First-principles data

* Fe2Ti2O7 in C2/m: r2SCAN+U shifted to the HSE06 gap static index of refraction (electronic only) 2.13, optical dielectric constant 4.53, index of refraction at 589 nm 2.21, static electronic birefringence 0.103, birefringence at 589 nm 0.119, νd 18